DFT-r2SCAN run on La2IrAgZn in P21/m, (10-1) surface, ending in LaAg over La finished: tensile surface stress averaged over directions = 0.5 N/m
DFT-r2SCAN run on Cr3B4 (chromium boride) in Immm, (001)-oriented surface, top layer Cr, then B finished: work function = 4.29 eV [measured: Cr3B4 (Immm): work function 3.12 eV (extrapolated to 0 K from linear high-temperature dependence)]